First-principles data

According to DFT (r2SCAN), Sc2Pt4AlGe in Amm2 has a Ge quadrupolar coupling magnitude of 31.4 MHz and a Ge NQR frequency ν_NQR (highest line) of 5.18 MHz.

According to DFT (r2SCAN), scheelite-type PbMoO4 has a hydrostatic pressure coefficient of the energy gap of -73.5 meV/GPa, a calculated band-gap deformation potential dE_g/d ln V of 5.52 eV, a calculated direct-gap volume deformation potential a_V of 4.85 eV and a bulk modulus under hydrostatic loading of 75.0 GPa. In experiments on it, the bulk modulus is 64 GPa (scheelite type, high-pressure unit-cell compression).

At the DFT (r2SCAN) level, CsBeF3 in Pnma shows an elastic constant C11 of 46.8 GPa, an elastic constant C12 of 26.7 GPa, an elastic constant C13 of 8.3 GPa, an elastic constant C22 of 42.3 GPa, an elastic constant C23 of 8.7 GPa and an elastic constant C33 of 23.5 GPa.

At the DFT (r2SCAN) level, YbPdO3 in Cmcm shows a μ_Yb of 0.76 μB and a μ_Pd of -0.43 μB.